Q: What does DFT (r2SCAN) give for an As_Te center (site 1 of 2) in Cd3Hg3S4Te2 [P3m1] (1 in 6) (remark: doubtful)?
A: The net magnetic moment of the simulation cell (spin only) is 0.120 Bohr magnetons and the maximum site-projected spin moment is 0.026 Bohr magnetons.

Q: What does DFT-PBEsol give for a Pt_Sn center in MnCo2Sn [Fm-3m] (1 in 8)?
A: The substitutional energy is 0.8 eV.

Q: What does SevenNet-l3i5 (machine-learned potential) give for a Mg_Ag center in Ca5Ag2Cd [Fmmm] (1 in 8)?
A: The substitutional energy is 0.9 eV.

Q: What does DFT (LDA) give for Pd3Au2SnAs2 [Cm]?
A: The mean density of states in a window of roughly ±0.4 eV centred on EF is 0.402 states/eV per atom.

Task: estimate the r2SCAN+D3(BJ)-ATM result for Y3Se2 [R-3c].
Answer: mean density of states in a window of roughly ±0.2 eV centred on EF 0.755 states/eV per atom

Q: What does RS-DDH give for Ge substituting for Ga in K2LiGaF6 [Fm-3m] (1 in 4)?
A: The calculated largest energy gap near the Fermi level is 5.596 eV, the calculated E_LUMO − E_HOMO is 4.464 eV, the net magnetic moment of the simulation cell (spin only) is 1 Bohr magnetons and the maximum site-projected spin moment is 0.332 Bohr magnetons.

Task: estimate the HSE12s result for a V_Ba^0 center in Ba2Sr3InGa5 [P-6m2] (33-atom cell).
Answer: mean density of states in a window of roughly ±0.4 eV centred on EF 0.580 states/eV per atom

Task: estimate the AM05 result for the (110) surface of Hf2CN [P4/nmm] (9.1 Å film) (remark: doubtful: it includes the strain energy of another functional's geometry).
Answer: E_surf 1.8 J/m^2

Q: What does DFT (r2SCAN) give for BaSrTi2O6 [P4mm] (remark: doubtful)?
A: The hole eff. mass (directional harmonic avg.) is 1.203 mₑ.

Task: estimate the DFT-PBEsol result for a (110)-oriented BaPdGa surface [P213] (9.6 Å film).
Answer: E_surf 0.7 J/m^2

Task: estimate the HSEsol result for a (110)-oriented film of GdPtSi (about 7 Å thick, with Pd for the outermost Pt).
Answer: magnetic moment per atom 2.4 μB/atom

Q: What does DFT-PBEsol give for SrLaIr2Ge4 [Amm2]?
A: The Debye temperature from elastic constants is 241.2 K.